DFT results

We ran rVV10 on C6H10S6 (C2, monoclinic) (at 6 GPa) and found that its hole effective mass m_h* harmonically averaged over directions is 2.502 m_e.
We ran r²SCAN on CaAg2CuF8 (I-4, tetragonal) and found that its net spin moment is 0.08 μB per atom.
When Nb4ReMo (Cmmm, orthorhombic) (at 4.5 GPa) is calculated with PET-OMat-S (machine-learned potential), the mean atomic volume is 16.9 Å³ per atom.
We ran PBEsol on Sn2GePb (I-42d, tetragonal) and found that its mean atomic volume is 32.7 Å³ per atom.
We ran r²SCAN on WMo15 (Pm-3m, cubic) and found that its bulk modulus B_0 is 276 GPa.
When AlGaPbBr6 (R3, rhombohedral) (+1% uniaxial strain along [11-20], other dimensions held) is calculated with r²SCAN+D3(BJ), the hole effective mass m_h* harmonically averaged over directions is 1.174 m_e, the strain energy is 0.119 meV per atom and the uniaxial stress (tension positive) is 0.192 GPa.
We ran r²SCAN on Fe6GaGe (P-6m2) (-1% biaxial strain in the (0001) plane) and found that its R at 589 nm is 57.73 %, its refractive index at 589 nm is 3.122, its k at 589 nm is 3.543, its refractive index at 193 nm is 1.978 and its k at 193 nm is 1.822.
We ran WC on Sc4TaCd5 (P4/mmm, tetragonal) and found that its mean density of states in a window of roughly ±0.2 eV centred on E_F is 0.965 states/eV per atom.